1. Sr4CaCdP2Bi2 (No. 123): SevenNet-l3i5 (machine-learned potential) formation energy per atom -0.85 eV atom⁻¹